Simulation summary

crystal; system; functional; remark; adsorption energy for molecular (undissociated) adsorption, negative if favorable [eV]
bare W(110) surface; "isopropoxodimethylaluminium adsorbed on a full inhibitor layer of aniline (bound by aniline → C6H6N* + ½ H2; 2.0 per nm²), less one molecule per cell,, 1.48 nm² supercell"; r2SCAN+rVV10; not checked against measurements; -2.71
amorphous SiO2 with 4.1 OH per nm²; "bis(ethylcyclopentadienyl)ruthenium adsorbed on a full inhibitor layer of pivalic acid (bound by tBuCOOH + OH* → C5H9O2* + H2O; 2.8 per nm²), less one molecule per cell,, 1.45 nm² cell"; r2SCAN+rVV10; "not checked against measurements; one patch of a glass that a learned potential made; the slab has a lower form"; -0.95
Ru(0001), with a quarter layer of O in hcp hollows (2×2); bis(cyclopentadienyl)ruthenium adsorbed, 1.01 nm² cell; rev-vdW-DF2//r2SCAN+rVV10; not checked against measurements; -0.87
amorphous Si3N4 with 4.3 NH2 and 4.3 NH per nm²; "(cyclopentadienyl)tris(dimethylamido)hafnium adsorbed on a full inhibitor layer of benzenethiol (bound by PhSH + NH2* → C6H5S* + NH3; 3.4 per nm²), less one molecule per cell,, 1.16 nm² cell"; optB88-vdW//r2SCAN+rVV10; "not checked against measurements; one patch of a glass that a learned potential made; the slab has a lower form"; -1.14
a-Al₂O₃ with an OH site density of 7.2 sites/nm²; FC6H4NH2 adsorbed, 1.11 nm² supercell; ωB97M-V//r2SCAN+rVV10; "not checked against measurements; one patch of a glass that a learned potential made; the slab has a lower form"; -1.54